Calculated properties

compound, system, functional, remark, result
"indium zinc oxide (amorphous, 1 In per 1 Zn)", "In atom (bonded to 5 O; 3.75 Å from the defect) at an O vacancy holding one H (charge +1; as H on metal; the missing O was bonded to 1 In and 3 Zn; nearest metals In at 1.8 Å, Zn at 2.1 Å, Zn at 2.3 Å, Zn at 3.1 Å and Zn at 3.3 Å)", DFT-r2SCAN, "such values missed their lab check, which had only other elements; a learned potential made the glass; includes a lasting rearrangement of the glass", ¹¹⁵In nuclear quadrupole coupling constant (C_Q) -86 MHz; asymmetry parameter of the nuclear quadrupole interaction 0.32
amorphous In-Zn oxide (In:Zn = 5:1), "In atom (bonded to 5 O; 2.62 Å from the defect) at an O vacancy holding two H (charge +2; as one H on metal and a hydroxyl; the missing O was bonded to 3 In; nearest metals In at 1.9 Å, In at 2.2 Å, In at 2.7 Å, In at 3.1 Å and In at 3.3 Å)", DFT-r2SCAN, "such values missed their lab check, which had only other elements; a learned potential made the glass", ¹¹⁵In nuclear quadrupole coupling constant (C_Q) 253 MHz; asymmetry parameter of the nuclear quadrupole interaction 0.44
amorphous In₂O₃, "In atom (bonded to 6 O at 2.05 to 2.43 Å), sample 7, generated by quenching, no defect introduced", r2SCAN with semicore states, "such values missed their lab check, which had only other elements; a learned potential made the glass", ¹¹⁵In nuclear quadrupole coupling constant (C_Q) -347 MHz
amorphous In-Ga-Zn-O (In:Ga:Zn = 10:1:1), "In atom (bonded to 5 O; 3.86 Å from the defect) at an O vacancy (charge 0; the missing O was bonded to 4 In; nearest metals In at 1.4 Å, In at 2.1 Å, In at 2.2 Å, In at 2.5 Å and In at 3.8 Å)", HSE06 on r2SCAN geometries, "such values missed their lab check, which had only other elements; a learned potential made the glass; it may ionize in a larger cell; the sign means little, as η is near 1", ¹¹⁵In nuclear quadrupole coupling constant (C_Q) 266 MHz
amorphous In-Zn oxide (In:Zn = 2:1), "In atom (bonded to 5 O at 2.05 to 2.32 Å), defect-free, quenched sample 4", r2SCAN with semicore states, "such values missed their lab check, which had only other elements; a learned potential made the glass", ¹¹⁵In nuclear quadrupole coupling constant (C_Q) 348 MHz
amorphous In-Ga-Zn-O (In:Ga:Zn = 3:2:1), "In atom (neighbours O at 2.07, 2.13, 2.18, 2.21, 2.26 and 2.31 Å; nearest metal In at 2.96 Å; 2.97 Å from the defect) at interstitial H (charge +1; as a hydroxyl; nearest metals In at 2.6 Å, In at 2.7 Å, In at 2.7 Å, Ga at 2.8 Å and In at 3.0 Å)", HSE06 on r2SCAN geometries, "such values missed their lab check, which had only other elements; a learned potential made the glass", ¹¹⁵In nuclear quadrupole coupling constant (C_Q) 113 MHz; asymmetry parameter of the nuclear quadrupole interaction 0.66
amorphous In-Ga oxide (In:Ga = 1:2), "In atom (bonded to 5 O; 2.54 Å from the defect) at an O vacancy (charge +2; the missing O was bonded to 1 In and 2 Ga; nearest metals Ga at 1.7 Å, Ga at 2.0 Å, In at 2.5 Å, Ga at 3.0 Å and Ga at 3.0 Å)", LAK on r2SCAN geometries, "such values missed their lab check, which had only other elements; a learned potential made the glass", ¹¹⁵In nuclear quadrupole coupling constant (C_Q) 237 MHz
"indium zinc oxide (amorphous, 1 In per 2 Zn)", "In atom (bonded to 6 O at 2.12 to 2.53 Å), sample 3, generated by quenching, no defect introduced", r2SCAN with semicore states, "such values missed their lab check, which had only other elements; a learned potential made the glass", ¹¹⁵In nuclear quadrupole coupling constant (C_Q) 166 MHz
amorphous In-Ga oxide (In:Ga = 2:1), "In atom (bonded to 6 O at 2.11 to 2.28 Å), defect-free, quenched sample 5", r2SCAN with semicore states, "such values missed their lab check, which had only other elements; a learned potential made the glass", ¹¹⁵In nuclear quadrupole coupling constant (C_Q) 182 MHz
amorphous In-Ga-Zn-O (In:Ga:Zn = 3:1:1), "In atom (bonded to 6 O; 3.50 Å from the defect) at an O vacancy holding one H (charge +1; as H on metal; the missing O was bonded to 3 In and 1 Zn; nearest metals In at 2.1 Å, In at 2.2 Å, Zn at 2.6 Å, In at 2.7 Å and Zn at 2.9 Å)", LAK on r2SCAN geometries, "such values missed their lab check, which had only other elements; a learned potential made the glass", ¹¹⁵In nuclear quadrupole coupling constant (C_Q) -119 MHz
amorphous In-Zn oxide (In:Zn = 1:5), "In atom (with a share of the trapped electrons; neighbours O at 2.15, 2.20, 2.22 and 2.28 Å; nearest metal Zn at 2.74 Å; 2.74 Å from the defect) at an O vacancy holding one H (charge -1; as H on metal; the missing O was bonded to 1 In and 3 Zn; nearest metals Zn at 1.8 Å, Zn at 2.0 Å, Zn at 2.2 Å, In at 2.7 Å and Zn at 3.0 Å)", DFT-r2SCAN, "such values missed their lab check, which had only other elements; a learned potential made the glass; it may ionize in a larger cell; metals trap two of the electrons, and in HSE06 such forms are almost never as stable as charge +1; includes a lasting rearrangement of the glass", ¹¹⁵In nuclear quadrupole coupling constant (C_Q) 123 MHz; asymmetry parameter of the nuclear quadrupole interaction 0.64
amorphous In-Ga-Zn-O (In:Ga:Zn = 4:1:1), "In atom (bonded to 6 O; 3.80 Å from the defect) at an O vacancy with one H 2.9 Å away (charge -1; as H on metal; the missing O was bonded to 3 In and 1 Zn; the metals nearest to the vacant site are In at 1.9 Å, In at 2.1 Å, Zn at 2.2 Å, In at 2.2 Å and In at 3.6 Å)", DFT-r2SCAN, "such values missed their lab check, which had only other elements; a learned potential made the glass; it may ionize in a larger cell; metals trap two of the electrons, and in HSE06 such forms are almost never as stable as charge +1", ¹¹⁵In nuclear quadrupole coupling constant (C_Q) 361 MHz; asymmetry parameter of the nuclear quadrupole interaction 0.32
"indium gallium oxide (amorphous, 1 In per 1 Ga)", "In atom (bonded to 5 O; to 6 O without the defect; 3.81 Å from the defect) at an O vacancy holding two H (charge 0; as two H on metals; the missing O was bonded to 3 In and 1 Ga; nearest metals In at 1.9 Å, In at 2.1 Å, Ga at 2.4 Å, In at 2.5 Å and In at 3.9 Å)", LAK on r2SCAN geometries, "such values missed their lab check, which had only other elements; a learned potential made the glass", ¹¹⁵In nuclear quadrupole coupling constant (C_Q) 370 MHz
amorphous In-Ga-Zn oxide (In:Ga:Zn = 2:3:1), "In atom (bonded to 5 O; 3.65 Å from the defect) at an O vacancy (charge +2; the missing O was bonded to 2 In and 2 Ga; nearest metals Ga at 2.1 Å, In at 2.3 Å, Ga at 2.4 Å, In at 2.7 Å and Ga at 3.3 Å)", HSE06 on r2SCAN geometries, "such values missed their lab check, which had only other elements; a learned potential made the glass", ¹¹⁵In nuclear quadrupole coupling constant (C_Q) 276 MHz
"indium zinc oxide (amorphous, 1 In per 3 Zn)", "In atom (bonded to 5 O; to 6 O without the defect; 2.57 Å from the defect) at an O vacancy (charge 0; the missing O was bonded to 1 In and 3 Zn; nearest metals Zn at 1.6 Å, Zn at 1.8 Å, Zn at 1.8 Å, In at 2.6 Å and Zn at 3.1 Å)", HSE06 on r2SCAN geometries, "such values missed their lab check, which had only other elements; a learned potential made the glass", ¹¹⁵In nuclear quadrupole coupling constant (C_Q) 156 MHz
amorphous In-Ga-Zn-O (In:Ga:Zn = 2:1:3), "In atom (bonded to 5 O; to 6 O without the defect; 2.30 Å from the defect) at an O vacancy (charge 0; the missing O was bonded to 2 In and 2 Zn; nearest metals In at 1.6 Å, Zn at 1.8 Å, In at 2.3 Å, Zn at 2.5 Å and Zn at 3.4 Å)", DFT-r2SCAN, "such values missed their lab check, which had only other elements; a learned potential made the glass; the sign means little, as η is near 1", ¹¹⁵In nuclear quadrupole coupling constant (C_Q) 174 MHz; asymmetry parameter of the nuclear quadrupole interaction 0.94